## gaseous Ta(OMe)⁻, quartet, anion of: methoxotantalum
ωB97X-D3(BJ) results
zero-point energy: 1.097 eV
lowest harmonic wavenumber: 100 cm-1
highest harmonic wavenumber: 3032 cm-1

## α-In2Se3 bilayer with outward-facing fourfold-coordinated sides along the AbBcA BaCcB → AbBcA CbAaC sliding path, under a vertical pressure of 8 GPa, sites lettered from the bottom, anions in capitals
LDA results
remark: not checked against measurements; rough, as the gap is nearly or fully closed; a layer's own planes slip at some shifts, so it may keep its form only by symmetry; the stacking is a saddle in r2SCAN+rVV10 once the layers' own planes may shear
change in the electrostatic potential step (vacuum above minus below): -173.7 mV
switchable 2D polarization (half the magnitude of the change in the vertical dipole per area): 0.769 pC/m

## Ti adatom on bcc Mo(100), one per surface cell, 159 Å² surface cell
r2SCAN results
remark: not checked against measurements; the bare face reconstructs in this cell
fraction of reflected electrons that keep their in-plane wavevector: 0.68
fraction of electrons reflected into another band: 0.40

## the gas-phase reaction BF3(NH2Me) → BF3 + MeNH2
a collision-limit estimate on r2SCAN-D4//PBE0-D3(BJ) results
remark: not checked against measurements
log10 of an upper bound on the high-pressure rate constant in s⁻¹ (200 °C): 6.2
log10 of an upper bound on the high-pressure rate constant in s⁻¹ (300 °C): 8.3
log10 of an upper bound on the high-pressure rate constant in s⁻¹ (400 °C): 9.7

## non-polar Pbcn phase of HfO2 with 3.12% of the cations replaced by Ba and 1.56% of the O sites vacant for charge compensation, clamped to the polar phase's (001) plane at -1% biaxial strain, in its own lowest orientation, one quasi-random Hf31BaO63 cell
r2SCAN results
remark: not checked against measurements
energy relative to the polar Pca21 film: 23.1 meV per formula unit

## Al2Lu (space group Fd-3m, cubic), complex of one Lu atom on an Al site and one Al vacancy
PBEsol + transition-state theory with r2SCAN vibrations results
remark: the same calculation in r2SCAN missed its lab check on diffusion in compounds
log10 of the defect's own diffusion coefficient in cm²/s at 300 °C: -12.3

## Si(111), with one H on each top Si atom, after replacing 2.6 H per nm² by Br, reaction H(surface) + 1/2 Br2(g) → Br(surface) + 1/2 H2(g), 1.15 nm² cell
HSE06//r2SCAN+rVV10 results
remark: r2SCAN+rVV10 missed its lab check on metals
mean reaction energy (from zero up to this coverage): -1.27 eV

## the reaction WO2F* → WOF* + O* on Si-terminated tetragonal WSi2(112)
rev-vdW-DF2 results
remark: the saddle has no imaginary mode on a rigid slab; the surface itself rearranges; the barrier may be too low, as DFT didn't follow the whole path
W-O distance in the transition state (breaking bond): 3.39 Å
net Bader charge on the adsorbate in the transition state: -2.20 e
zero-point correction to the forward barrier: -0.02 eV

## low-density a-InGaZnO4 model with ρ = 5.24 g·cm⁻³, Zn atom (with a share of the trapped electrons; neighbours O at 1.94 and 2.07 Å; nearest metal Ga at 2.51 Å; 1.57 Å from the defect) at an O vacancy (charge 0; the missing O was bonded to 1 In, 1 Ga and 1 Zn; nearest metals Zn at 1.6 Å, Ga at 1.8 Å, In at 2.5 Å, Zn at 2.6 Å and In at 3.1 Å)
LAK ΔSCF on r2SCAN geometries results
remark: not checked against measurements; a learned potential made the glass
core-level Zn 2p binding-energy shift (relative to its element's mean in the defect-free film): 0.41 eV

## β-Ga2O3, C interstitial (C_i), net spin 1 μB at charge +3 and 0 μB at charge +2, in a metastable form at charge +3
DD-r2SCAN + one-dimensional multiphonon theory with HSE06 coupling results
remark: one charge is never the lowest (negative U); one vibration describes it poorly; the host also self-traps holes; the repulsion is overstated; such values missed their lab check badly, and real capture can be far faster
direct multiphonon capture cross-section at 300 K (hole capture at charge +2): 1e-23 cm²

## β-Si3N4 (space group P63/m), Hg on Si's site, charge -2, atom: N with 2 Si at 1.63 to 1.64 Å and 1 Hg at 2.09 Å, 2.1 Å from the defect
HSE06 ΔSCF on r2SCAN geometries results
remark: such values missed their lab check
core-level N 1s binding-energy shift (relative to the same site in the perfect crystal): -2.55 eV
core-level N 1s binding-energy shift (relative to the mean over N's sites in the perfect crystal): -2.45 eV

## Bi on Cl's site in free-standing monolayer BiOCl
r2SCAN+rVV10 results
remark: such values missed their lab check
transition level above valence band (0/-1): 2.16 eV
transition level below conduction band (0/-1): 1.03 eV
transition level relative to the vacuum level (0/-1): -5.55 eV
transition level above valence band (-1/-2): 2.44 eV
transition level below conduction band (-1/-2): 0.75 eV
transition level relative to the vacuum level (-1/-2): -5.27 eV